Calculated properties

- NiCp(NO) adsorbed on Al/Ni-terminated NiAl(110) precovered with 12.8 Al per nm², 0.94 nm² cell: optB88-vdW//rev-vdW-DF2 (remark: the same calculation in rev-vdW-DF2 missed its lab check on clean surfaces; the surface itself rearranges; it binds differently on the clean surface) ΔΔE_ads vs. clean surface (positive = weaker binding) -1.34 eV
- adsorbate-free Al(111) surface, ordered monolayer of the amine C10H6F17N (R-NH2 → RNH2*, R = 1H,1H,2H,2H-perfluorodecyl), molecules packed at 2.9 per nm², 1 to a cell: BEEF-vdW on rev-vdW-DF2 geometries (remark: not checked against measurements) Φ_bare 4.26 eV
- MoN (Pnma), Zr on Mo's site, rich limits set by the pure elements or spontaneous vacancies, ignoring other compounds: optB86b-vdW on r²SCAN geometries (remark: not checked against measurements; the perfect host can distort, which makes this less sure) solution energy of Zr under Mo-rich conditions, relative to bulk Zr -1.88 eV, solution energy of Zr under N-rich conditions, relative to bulk Zr -2.96 eV
- SiO2 (amorphous, OH surface density 4.1/nm²), etch step (*O)3SiF + CF2(g) → (*O)2SiF-CF2-*O (CF2 inserting into the Si-O back bond), site Si initially bonded to F (1.58 Å), O (1.60 Å), O (1.61 Å) and O (1.63 Å), breaking the 1.60 Å bond, 1.45 nm² cell: transition-state theory on RPBE//r²SCAN+rVV10 (remark: r2SCAN+rVV10 missed its lab check on barriers; one patch of a glass that a learned potential made; one site of one small amorphous model; the reference surface relaxed to a lower form; the surface is metastable, as it has a lower form) base-10 logarithm of the reaction rate in s⁻¹ per unoccupied site, starting from the gaseous reactant at 1 Torr and 25 °C -16.1, base-10 logarithm of the reaction rate in s⁻¹ per unoccupied site, starting from the gaseous reactant at 1 Torr and 250 °C -8.9, base-10 logarithm of the reaction rate in s⁻¹ per unoccupied site, starting from the gaseous reactant at 1 Torr and 600 °C -5.0
- GaN, Fe–N complex (Fe(Ga)–N(i)), charge +1, spin 5/2, about C1 symmetry, nucleus: Ga with 4 N at 1.94 to 1.95 Å, 3.16 Å from the atom with the most spin: HSE06 (remark: a state with opposed spins is lower; not HSE06's ground state; the isotropic part lacks core polarization) ⁶⁹Ga isotropic hyperfine coupling 6.20 MHz, Ga-69 dipolar hyperfine constant A_dip (A∥ = A_iso + 2A_dip) 0.94 MHz
- amorphous Al2O3 on β-Ga2O3(-201), O atom (bonded to 3 Al at 1.76 to 2.08 Å; 4.8 Å from the defect's centre; 3.5 Å into the amorphous Al2O3 from the other interface) at an O vacancy (charge 0; 5.4 Å into the amorphous Al2O3 from the interface) in a stack: r²SCAN ΔSCF on HSE06 geometries (remark: atoms' shifts narrowly missed their lab check; one small model of the interface; the glass has partly ordered; includes this model's interface dipole) O 1s XPS binding-energy shift relative to the mean peak position in defect-free β-Ga2O3 -0.15 eV
- zinc-blende Si0.5Ge0.5, P–vacancy complex (P(Ge)–V(Ge)), alloy with ordered site occupancy, spin-only moment 1 μ_B at charge state 0, 0 μ_B at charge state -1: HSE06 (remark: the same atoms are lower as another defect; it has rearranged away from the named sites) configuration-coordinate difference ΔQ between the q = 0 and q = -1 equilibrium geometries 6.77 amu^½ Å, max. atomic displacement, 0/-1 0.68 angstrom
- amorphous In-Ga-Zn oxide (In:Ga:Zn = 2:3:1), O atom (bonded to 3 In and 1 Ga; to 3 In and 1 Zn without the defect; 2.49 Å from the defect) at an O vacancy holding one H (charge +1; as H on metal; the missing O was bonded to 1 In, 1 Ga and 1 Zn; nearest metals In at 1.7 Å, Zn at 2.1 Å, Ga at 2.4 Å, In at 3.2 Å and In at 3.4 Å): LAK on r²SCAN geometries (remark: such values missed their lab check; a learned potential made the glass; includes a lasting rearrangement of the glass) C_Q(¹⁷O) -2.83 MHz
- Cr adatom on Pt(111): transition-state theory on RPBE with r²SCAN+rVV10's prefactor (remark: the same calculation in r2SCAN+rVV10 missed its lab check on barriers) surface-diffusion hop rate per path, lowest-barrier direction, 25 °C 1.5e+10 s⁻¹, surface-diffusion hop rate per path, lowest-barrier direction, 100 °C 4.2e+10 s⁻¹
- adsorbate-free Mo(110), one impact of a neutral 50 eV Ar atom, normal incidence, impact parameters 0.87 Å to top-layer Mo and 0.84 Å to Mo at depth 2.1 Å, slab at 0 K, depth measured from the topmost host atom, positive inward: r²SCAN molecular dynamics (remark: one trajectory, not a mean) depth of the projectile at t = 24.2 fs -0.84 angstrom, depth of the projectile at t = 30.9 fs -0.57 angstrom, depth of the projectile at t = 55.4 fs -1.22 angstrom, depth of the projectile at t = 66.4 fs -1.86 angstrom, depth of the projectile at t = 77 fs -2.49 angstrom, depth of the projectile at t = 98 fs -3.75 angstrom
- baddeleyite (ZrO2), C–Ga complex (C(O)–Ga(Zr)), charge 0, spin 1/2, on the O site with 3 Zr at a mean 2.09 Å, about C1 symmetry, nucleus: O with 3 Zr at 2.03 to 2.18 Å, 2.98 Å from the atom with the most spin: HSE06 (remark: this charge is never the stable one) local p-channel spin population (PAW-sphere projection) 0.011 electrons
- SiF2CH3 adsorbed on silicon-terminated ZrSi2(021) (lattice axes c < a < b): r²SCAN+rVV10//rev-vdW-DF2 (remark: the same calculation in rev-vdW-DF2 missed its lab check) E_f (vs. CH4(g), SiH4(g), HF(g), H2(g)) -3.61 eV
- amorphous Hf2Si2O5N2, reaction Si-O + HBr → Si-Br + H-O of one molecule with one Si-O bond, at one 1.6 Å bond picked for a low transition state and for a low product, with the attacked Si bonded to 3 O and 1 N, and the leaving O to 1 Si and 1 Hf at an angle of 137° to the bond: r²SCAN on r²SCAN+rVV10 geometries (remark: barely checked against measurements; a learned potential made the glass; probably about 0.2 eV too low, to judge by coupled cluster on molecules; the search is unsure in glasses with a metal; the highest of 2 saddles; the attacked bond doesn't fully break) barrier height ΔE‡ relative to the infinitely separated molecule and glass 1.26 eV
- Al(iPr-amd)(CH3) adsorbed on Al/Cu-terminated θ-CuAl2(101), iPr-amd: N,N'-diisopropylacetamidinate: r²SCAN+rVV10//rev-vdW-DF2 (remark: the same calculation in rev-vdW-DF2 missed its lab check) reaction energy to form it from solid aluminum and gaseous CH4, NH3 and H2 5.58 eV
- monoclinic As2Se3, Rh at the As position, Wyckoff position 4e, coordinated by 3 Se at 2.42 Å on average: HSE06 r_min(Rh–Se), charge state q = -2 2.38 angstrom, Rh displacement from the ideal lattice site, charge state -2 0.13 angstrom, r_min(Rh–As), charge state q = -4 2.36 angstrom, Rh displacement from the ideal lattice site, charge state -4 1.32 angstrom
- OH adsorbed on Ir(111) already carrying 3.9 CO adsorbates per square nanometre, lateral cell area: 1.03 nm²: optB88-vdW//rev-vdW-DF2 (remark: the same calculation in rev-vdW-DF2 missed its lab check on clean surfaces) formation energy referenced to gas-phase H2O and H2 0.24 eV, ΔΔE_ads vs. clean surface (positive = weaker binding) 0.07 eV
- amorphous In-Ga-Zn oxide (In:Ga:Zn = 2:1:2), O atom (bonded to 1 In and 2 Ga; 2.79 Å from the defect) at interstitial H (charge -1; as a hydroxyl; nearest metals Ga at 2.3 Å, Ga at 2.5 Å, Ga at 2.6 Å, Zn at 2.6 Å and In at 2.6 Å): HSE06 on r²SCAN geometries (remark: such values missed their lab check; a learned potential made the glass; metals trap two of the electrons, and in HSE06 such forms are almost never as stable as charge +1; includes a lasting rearrangement of the glass) C_Q(¹⁷O) 5.83 MHz
- a-Si2N2O (1.7 NH2 nm⁻², 3.4 OH nm⁻², 3.4 NH nm⁻²), etch step (*N)(*O)2Si(NH2) + H2O(g) → (*N)(*O)2Si(OH) + NH3(g) (H2O replacing NH2), attack on the 1.71 Å bond of the Si with pre-reaction bonds to O (1.63, 1.64 Å) and N (1.71, 1.72 Å), in a cell of 1.18 nm²: RPBE//r²SCAN+rVV10 (remark: not checked against measurements; one patch of a glass that a learned potential made; one site of one small amorphous model; the surface is metastable, as it has a lower form) ΔE_ads prior to reaction (< 0 when bound) -0.28 eV, reaction energy E_rxn (separated reactants to separated products, best of the sites sampled) -0.48 eV
- amorphous In-Zn-O with In:Zn = 1:2, O atom (bonded to 4 Zn; to 1 In and 4 Zn without the defect; 2.63 Å from the defect) at an O vacancy holding one H (charge -1; as H on metal; the missing O was bonded to 3 Zn; nearest metals Zn at 1.7 Å, Zn at 1.7 Å, Zn at 2.8 Å, Zn at 3.1 Å and In at 3.1 Å): r2SCAN (remark: such values missed their lab check; a learned potential made the glass; it may ionize in a larger cell; metals trap two of the electrons, and in HSE06 such forms are almost never as stable as charge +1; includes a lasting rearrangement of the glass; the sign means little, as η is near 1) C_Q(¹⁷O) -2.09 MHz, electric field gradient asymmetry parameter 1
- alpha-Al2O3 (R-3c), Y on Al's site next to a vacancy of O, charge 0: r2SCAN (remark: the vacancy's electrons may be shared out unevenly) Bader charge on a single Al atom at 2.3 Å from the defect centre 1.42 e, Bader charge on a single O atom at 2.3 Å from the defect centre -1.63 e, Bader charge on a single Al atom at 2.4 Å from the defect centre 2.44 e, Bader charge on a single O atom at 2.4 Å from the defect centre -1.63 e, Bader charge on a single Al atom at 2.5 Å from the defect centre 2.40 e, mean QTAIM charge q(O) of 2 atoms 2.5 Å from the centre of the defect -1.60 e
- transition state in the aqueous cleavage of the Sn-O bond of Sn(OH)3-OSn(OH)3 (a cluster model of SnO2) by water (helped by NH3), 3 further explicit waters, etchant at 1 mol/L, hydrolysis; at this point: Sn-O breaks: B3LYP-D4/C-PCM magnitude of the imaginary vibrational frequency 86 cm-1
- ClF3 on bare beta-Si3N4(0001), coverage 0.67 per nm², reacted: split into Cl (on N) and 3 × F (on Si), 3 Cl-F bonds opened: r²SCAN+rVV10 (remark: the surface is metastable, as it has a lower form) net Bader charge on the adsorbate's original atoms -2.57 e, adsorption-induced change in vacuum level, ΔE_vac 0.33 eV, absolute net spin population of the adsorbate from Hirshfeld analysis 0.00 Bohr magnetons
- polar orthorhombic HfO2 (Pca21), Si at the Hf position, spin-polarized, total moment 1 μB at charge state -1 and 0 μB at charge state -2: DD-r²SCAN (remark: such values missed their lab check) energy released on relaxing charge state -1 from the equilibrium geometry of charge state -2 to its own 1.44 eV, electron–phonon coupling strength (Huang–Rhys factor) in charge state -1, from the geometry of charge state -2 33, accepting-mode phonon energy ħΩ for charge state -1, along the -1/-2 configuration coordinate 40 meV, energy released on relaxing charge state -2 from the equilibrium geometry of charge state -1 to its own 1.17 eV, electron–phonon coupling strength (Huang–Rhys factor) in charge state -2, from the geometry of charge state -1 28, accepting-mode phonon energy ħΩ for charge state -2, along the -1/-2 configuration coordinate 36 meV
- In-Ga-Zn oxide (amorphous, 10:1:1 metal atomic ratio), O atom (bonded to 3 In and 1 Ga at 1.90 to 2.41 Å), quenched, defect-free, sample ID 6: HSE06 on r²SCAN geometries (remark: such values missed their lab check; a learned potential made the glass; the sign means little, as η is near 1) C_Q(¹⁷O) 2.43 MHz
- MgO, Sc–Sc complex (Sc(Mg)–Sc(Mg)), energetically preferred configuration in each charge state: HSE06 (remark: not checked against measurements) E(+1/0) - E_VBM 6.05 eV, pressure derivative of the (+1/0) level position above the valence-band maximum 8 meV/GPa, rate of change with pressure of E_C − E_T for the (+1/0) level 57 meV/GPa
- gaseous GeOBr, name: bromooxogermanium: G0W0@ωB97X-D3(BJ)//ωB97X-D3(BJ) (remark: not checked against measurements) ionisation energy of occupied level 13, counted from the highest, degenerate levels grouped 29.2 eV
- Ge(100)-(2×1), with one H on each dimer atom, etch step (*Ge)2(*GeH)Ge(OH) + H2O(g) → (*Ge)(*GeH)Ge(OH)2 + *GeH (H2O breaking the Ge-Ge back bond), 1.28 nm² cell: HSE06-D3(BJ)//r²SCAN+rVV10 (remark: its k-points omit Γ, so the gap may be too wide) theoretical electronic band gap of the thin slab prior to the step, with surface states included 1.75 eV, E_HOMO − E_vac of the slab before reaction -5.12 eV, E_LUMO (slab, before reaction, vs. vacuum) -3.37 eV, theoretical thin-slab bandgap (transition state, surface states included) 1.62 eV, theoretical bandgap of the thin slab with surface states in the adsorbed-product configuration 1.79 eV
- loss of one H atom from adsorbed C2H4 to the Hf/N-terminated HfN(100) surface, leaving CH2CH* and H*: rev-vdW-DF2 (remark: this method missed its lab check) intrinsic activation energy of the surface step, from the adsorbed reactant 0.94 eV, apparent activation energy relative to the gas-phase reactant -0.04 eV
- gaseous Zn(OSiH3), name: (siloxo)zinc: binary-encounter-Bethe (BEB) theory on G0W0 levels//ωB97X-D3(BJ) (remark: not checked against measurements) k_iz (Maxwellian, T_e = 2 eV) 2.8e-16 m³/s, k_iz (Maxwellian, T_e = 3 eV) 2.1e-15 m³/s, k_iz (Maxwellian, T_e = 5 eV) 1.3e-14 m³/s, k_iz (Maxwellian, T_e = 10 eV) 6.4e-14 m³/s
- CH2NH adsorbate on the Al/Ru-terminated RuAl(110) facet: rev-vdW-DF2 change in zero-point energy upon adsorption 0.02 eV, q_Bader(ads) -0.75 e, work function shift on adsorption at 1 adsorbate per 1.01 nm² -0.51 eV, ω_max of the adsorbate (harmonic) 3377 cm-1
- cubic rocksalt (B1) ZnO doped with gallium on 8.33% of the cation sites, charge-balanced by vacancies on 4.17% of the cation sites, σ = 0, single SQS configuration, Zn42Ga4O48: r2SCAN unit-cell dimension a 4.257 angstrom
- In-Ga-Zn oxide (amorphous, 1:4:1 metal atomic ratio), Ga atom (bonded to 4 O; 3.01 Å from the defect) at interstitial H (charge -1; as a hydroxyl; nearest metals Zn at 2.3 Å, Ga at 2.3 Å, In at 2.5 Å, Ga at 2.8 Å and Ga at 3.0 Å): r2SCAN (remark: not checked against measurements; a learned potential made the glass; metals trap two of the electrons, and in HSE06 such forms are almost never as stable as charge +1; without the cell's charged background, about 0.2 eV higher per unit of positive charge; with the core hole its sign may differ) initial-state gallium 1s core-electron binding energy minus its mean value in the film without defects -0.38 eV, change in the atom's initial-state Ga 1s binding energy on introducing the defect -0.18 eV